DFT results

formula; space group; system; theory; remark; result
bare (001) face of GaAs with the β-type centered (4×4) reconstruction; -; reaction NH3(g) → NH2* + H* (dissociative adsorption) at the two atoms of one dimer (bare As and bare As), mid-block dimer, 1.28 nm² periodic cell; transition-state theory on rev-vdW-DF2//r2SCAN+rVV10; r2SCAN+rVV10 missed its lab check on barriers; "base-10 logarithm of the per-site rate (s⁻¹, per free site) of barrier crossing from the gas at 1 Torr and 400 °C -11.6; base-10 logarithm of the per-site rate (s⁻¹, per free site) of barrier crossing from the gas at 1 Torr and 550 °C -8.9; base-10 logarithm of the per-site rate (s⁻¹, per free site) of barrier crossing from the gas at 1 Torr and 700 °C -7.0; log10 of the rate constant in s⁻¹ from the adsorbed state at 400 °C -4.5"
otherwise adsorbate-free Si(001)-(2×1) capped by one monolayer of Ge; -; "reaction AsH2* → AsH* + H* (decomposition of an adsorbed fragment; the group's H moves to a surface Ge atom that is two bonds from its site, and its As atom bonds to a surface Ge atom that is two bonds from its site) at the two atoms of one dimer (Ge-AsH2 and Ge-H), lateral cell area of 2.36 nm²"; r2SCAN+rVV10; "this method missed its lab check on barriers; a bare dimer is flat rather than buckled in some state; a spin crossing wasn't calculated; a state with two lone dangling bonds may have a lower, spin-polarized form; its electronic state is in doubt"; "energy barrier 0.83 eV; activation energy for the back reaction 0.85 eV"
Mg substituting for one Si atom in the first atomic plane of the Si-terminated (10-11) surface of MoSi2 in its hexagonal form; -; -; rev-vdW-DF2; -; "Mg height above the topmost atoms of the clean surface 0.40 Å; distance of Mg from the ideal lattice position 0.41 Å; distance from the magnesium atom to its nearest silicon neighbor 2.71 Å; distance from the magnesium atom to its nearest molybdenum neighbor 2.87 Å; q_Bader(Mg) 1.28 e; maximum host-atom displacement 0.23 Å"
hafnium(IV) oxide; Pca2_1; substitutional La on the Hf site (LaHf), charge +2, spin 3/2, about C1 symmetry, nucleus: Hf with 7 O at 2.01 to 2.21 Å, 2.19 Å from the atom with the most spin; r2SCAN on HSE06 geometries; "a lower, rearranged state exists; the ground state is unsure; the defect's images may have set the spin's place; the electron may be partly the host's own"; Voronoi spin population of the atom -0.021 electrons
reaction CuCl* → Cu* + Cl* on Al/Cu-terminated θ-CuAl2(101); -; -; harmonic transition-state theory on r2SCAN+rVV10//rev-vdW-DF2; "the same calculation in rev-vdW-DF2 missed its lab check on barriers; it probably has a faster way to split"; "log10 k_f(200 °C) in s⁻¹ 11.8; log10 k_f(300 °C) in s⁻¹ 11.9; log10 k_f(400 °C) in s⁻¹ 12.0; log10 of the reverse rate constant in s⁻¹ at 300 °C, per site at unit coverages 10.2; log10 of the reactive sticking coefficient at 300 °C 0.0"
interstitial O in amorphous In-Zn oxide (In:Zn = 2:1); -; at a site where it rests at charge 0 as a peroxide ion, with O bonded to In at 2.26 Å, In at 2.31 Å, In at 2.34 Å, and O bonded to In at 2.22 Å, In at 2.33 Å, Zn at 2.47 Å; HSE06 (relaxed in HSE06); "a learned potential made the glass; not checked against measurements, and a related check on crystals missed; one site in one model; includes a lasting rearrangement of the glass"; (-/0) thermodynamic transition level below the conduction band edge 0.36 eV
bare W(110); -; "surface W atom (bonded to H and 10 W; level with the adsorbate-free surface's top heavy atom; one of 3 alike) beside the adsorbed product of the step Me* → CH2* + H* (earlier: Me is adsorbed alone), coverage 0.88 per nm²"; r2SCAN on r2SCAN+rVV10 geometries; the product may have lower forms; "Bader charge on W in the ground state 0.09 e; Bader charge on W in the core-hole state, including the charge of the hole -0.49 e; spread of initial-state W 4f7/2 binding-energy shifts over like sites (maximum minus minimum) 0.09 eV"
hydroxylated MgO(111), with 13.1 bridging OH per nm²; -; Ga atom (bonded to 3 C, and to O of the surface) of intact adsorbed GaMe3, coverage 1.09 per nm²; PBEsol ΔSCF on r2SCAN+rVV10 geometries; not checked against measurements; Ga 2p3/2 CLS (ref. Ga bound to 3 C in GaMe3 gas) -3.55 eV